First-principles data

| compound | symmetry | functional | energy of formation [eV/atom] |
|---|---|---|---|
| LiCa2Ag2 | Immm, orthorhombic | GGA-PBEsol | -0.26 |